Calculated properties

formula & method & work of interfacial separation [J/m^2] & smallest cross-interface atomic separation [Å] & interface dipole [eV] \\
\hline
film of F-43m AlP(110) on I-42d AgGaS2(101) & r²SCAN+rVV10 & 0.89 & 2.15 & -0.25 \\